{"formula": "MeNH2 adsorbed on hydroxylated α-Al2O3(0001), with 15.3 bridging OH per nm²", "case": "intact molecule, surface coverage 0.73 nm^-2", "xc": "RPA@PBEsol//r²SCAN+rVV10", "remark": "not checked against measurements", "electronic adsorption energy ΔE_ads, exothermic negative [eV]": -0.41}
{"formula": "θ-TaN(0001), with a full layer of NH in the places of the next N", "case": "reaction N-H* + HfCl4 → N-HfCl3* + HCl, supercell area of 0.89 nm²", "xc": "rev-vdW-DF2//r²SCAN+rVV10", "remark": "not checked against measurements; its electronic state is in doubt", "reaction energy to the adsorbed products, relative to the separated reactants [eV]": -1.23, "overall reaction energy, separated reactants to separated products [eV]": -0.83, "desorption energy of the gaseous by-product [eV]": 0.41}
{"formula": "HfO2:(Si,Ti) in the polar Pca2₁ phase, on 3.12% and 3.12% of cation sites respectively", "case": "unstressed, one Hf30SiTiO64 special quasi-random structure, single-domain, long axis labelled 1, positive 3 along the polarization relative to the fluorite parent phase", "xc": "HSE", "remark": "not checked against measurements", "piezoelectric tensor element e33 [C m⁻²]": -1.82, "piezoelectric tensor element e31 [C m⁻²]": -3.01, "piezoelectric tensor element e32 [C m⁻²]": -1.73, "piezoelectric tensor element e15 [C m⁻²]": -0.67, "piezoelectric tensor element e24 [C m⁻²]": 0.56}
{"formula": "CH3NCH2 on the mixed aluminum/cobalt-terminated CoAl (110) surface", "xc": "detailed balance with unit sticking on optB88-vdW//rev-vdW-DF2", "remark": "the same calculation in rev-vdW-DF2 missed its lab check on binding energies", "log10 k_des (s⁻¹) at 200 °C": -1.7, "log10 k_des (s⁻¹) at 300 °C": 1.8, "log10 k_des (s⁻¹) at 400 °C": 4.2}
{"formula": "sublimation 1/2 Zn2(C5Me5)2(s) → ZnC10H15(g)", "case": "P-1 molecular crystal with 2 formula units in the primitive unit cell", "xc": "r²SCAN+rVV10//rev-vdW-DF2", "remark": "the same calculation in rev-vdW-DF2 missed its lab check on differences between like compounds", "static sublimation energy without vibrational contributions [kJ/mol]": 222.0, "heat of sublimation at 298 K [kJ/mol]": 216.2}
{"formula": "hexagonal copper(I) phosphide", "xc": "r²SCAN+rVV10//rev-vdW-DF2", "remark": "not checked against measurements", "heat of formation at 298 K from solid copper and black phosphorus, with harmonic phonons [eV atom⁻¹]": -0.052}
{"formula": "encounter complex in the gas-phase protolytic reaction of NbI5 with CH3OH yielding Nb(CH3O)I4 and HI", "case": "spin singlet", "xc": "ωB97X-D3(BJ)", "H-I internuclear distance for the bond formed in going from reactants to products [Å]": 2.66, "H-I Mayer bond order (bond formed by the reaction)": 0.04}
{"formula": "HfCp2Me2 adsorbed on Si(100)-(2×1), with one OH and one H on each dimer, and every OH on the same side of the row", "case": "coverage 0.85 per nm², intact", "xc": "r²SCAN+rVV10", "total Bader charge summed over the adsorbate atoms, net of nuclear charge [e]": 0.02, "ΔE_vac on adsorption [eV]": -0.06}